DFT results

TiCl4* + AlCl2* → AlCl3* + TiCl3* step on the (110) surface of Al3Ti with Al termination
functional: rev-vdW-DF2
remark: this method missed its lab check
barrier height from the separately adsorbed reactants: 0.38 eV

formation of Si(SiH$_{3}$)$_{3}$(OP(O)(OH)$_{2}$) and HBr from H$_{3}$PO$_{4}$ and SiBr(SiH$_{3}$)$_{3}$ in water, undissociated molecules at 1 mol/L in pure water, no explicit solvent
functional: r²SCAN-D4/SMD//B3LYP-D4
remark: checked against only a few measurements
ΔG of reaction (25 °C): 28.9 kJ/mol

an adlayer of CH2CHCH2 on Co/Si-terminated CoSi2(110), 1.21 nm² cell
functional: optB88-vdW//rev-vdW-DF2
remark: not checked against measurements; lies above a mixture of thinner and denser layers in rev-vdW-DF2
mean formation energy per adsorbate at 4.1 per nm², against CH$_{4}$(g) and H$_{2}$(g): 2.52 eV
mean formation energy per adsorbate at 5.8 per nm², against CH$_{4}$(g) and H$_{2}$(g): 2.89 eV

amorphous HfO$_{2}$ surface bearing 6.7 OH groups per nm², reaction O-H* + Hf(NMe2)4 → O-Hf(NMe2)3* + HNMe2 (Hf(NMe2)4 = tetrakis(dimethylamido)hafnium) at a full inhibitor layer of iodoethane (bound by EtI → C2H5* + I*; 1.7 per nm²), 1.19 nm² cell, gas at 10 Pa
functional: transition-state theory on optB88-vdW//r²SCAN+rVV10
remark: not checked against measurements; one patch of a glass that a learned potential made; other bonds change too; with estimated vibrations
base-10 logarithm of the reverse rate coefficient in s⁻¹ at 250 °C: 9.2
−k$_{B}$ d ln k$_{des}$/d(1/T) of the gaseous product at 250 °C: 0.89 eV
base-10 logarithm of the product desorption rate constant in s⁻¹ at 250 °C: 10.6
log10 of the fraction of impinging molecules that react at 250 °C: 0.0